First-principles data

- Fr2KIBr2 (C2/m): r2SCAN+D3(BJ) energy of mixing from Fr2KI3 and Fr2KBr3 in the P-3m1 structure 5.464 meV/atom